- La2RhGe [Amm2]: DFT (PBEsol) formation energy -0.77 eV/atom
- RuPt3 [Cmmm]: PET-MAD-S 1.6 (machine-learned potential) formation energy 0.07 eV/atom
- Ir2PtCu2Al3 [Cmm2]: hybrid DFT (HSE06) formation energy -0.60 eV/atom
- HfTaNi4Si4 [Cmmm]: MS0 formation energy -0.50 eV/atom
- Sr3FeNb2O9 [P-3m1]: vdW-DF (remark: doubtful: it includes the strain energy of another functional's geometry) formation energy -3.04 eV/atom
- SrLaAg2Ga2 [P-3m1]: hybrid DFT (HSE06) formation energy -0.44 eV/atom
- Sc2TiZn6 [P6/mmm]: DFT (PBEsol) formation energy -0.31 eV/atom
- CsLiI2 [P4/nmm]: optB86b-vdW formation energy -1.69 eV/atom
- Mg2Cd3Se2Te3 [Imm2]: DFT (r2SCAN) formation energy -0.85 eV/atom
- SrMgTaPt2 [I-4m2]: BEEF-vdW formation energy -0.54 eV/atom
- BiSb3SeTe5 [Pm]: vdW-DF3-opt2 formation energy -0.17 eV/atom
- Ni5AlAs [P4/mmm]: BEEF-vdW formation energy -0.36 eV/atom